First-principles data

Formula  Case  Functional  Remark  E_init relative to the neutral dangling bond, gas-phase H2 and a separate hole at the 4H-SiC VBM [eV]
O dangling bond (backed by one Si) near the interface of SiO2 on the polar faces of 4H-SiC  3.3 Å into the amorphous SiO2 from interface 1, the Si face, (0001), of 4H-SiC against SiO2, total charge +1, reaction: O-H + H in a bond of the channel → bare O + H2  r2SCAN  one path at one site in one model; the bonds that change differ from those named; an end point may not be fully relaxed; the path dips below its start; not checked against measurements  -2.85